First-principles data

CoPdPt2 [R-3m], species: O2 by DFT (r2SCAN) => −ΔE_rxn for O2 uptake 4.22 eV per molecule, O2 mass uptake (step 1) 2.4 %
ScTa24As16S16 [Pm], species: O2 by DFT (r2SCAN) => −ΔE_rxn for O2 uptake 7.95 eV per molecule, O2 mass uptake (step 1) 1.0 %
AgYCa2AsBr5 [P-3m1, #164], species: O2 by r²SCAN+rVV10 => −ΔE_rxn for O2 uptake 9.04 eV per molecule, O2 mass uptake (step 1) 2.1 %
Ti4SiB7 [Pmmm, #47], species: O2 by DFT (r2SCAN) => −ΔE_rxn for O2 uptake 9.01 eV per molecule, O2 mass uptake (step 1) 5.4 %
spinel V2AlO4 [Fd-3m, #227], species: O2 by DFT (r2SCAN) => −ΔE_rxn for O2 uptake 6.91 eV per molecule, O2 mass uptake (step 1) 4.1 %
Ti2BN [P6_3/mmc, #194], species: O2 by DFT (r2SCAN) => −ΔE_rxn for O2 uptake 10.48 eV per molecule, O2 mass uptake (step 1) 4.0 %
Sc2As [P4/nmm, #129], species: O2 by DFT (r2SCAN) => −ΔE_rxn for O2 uptake 12.85 eV per molecule, O2 mass uptake (step 1) 4.9 %
LuSc2WRu4 [Fd-3m], species: O2 by DFT (r2SCAN) => −ΔE_rxn for O2 uptake 11.73 eV per molecule, O2 mass uptake (step 1) 0.9 %
TiTa4N5 [R-3m], species: O2 by DFT (r2SCAN) => −ΔE_rxn for O2 uptake 7.64 eV per molecule, O2 mass uptake (step 1) 7.6 %